{"formula": "hydroxylated monoclinic HfO2(-111) surface (2.3 terminal OH/nm², 2.3 bridging OH/nm²)", "case": "Hf atom (in C6H18HfN3; bonded to 3 N, and to 2 O of the surface) of the adsorbed product of the step O-H* + HfCp(NMe2)3 → O-Hf(NMe2)3* + CpH, surface concentration Γ = 0.76 nm⁻²", "xc": "PBEsol ΔSCF on r²SCAN+rVV10 geometries", "remark": "its lab check passed, but had no case like this; the product may have lower forms; less sure for a transition metal in a compound", "Hf 4f7/2 CLS relative to the substrate component [eV]": -0.67}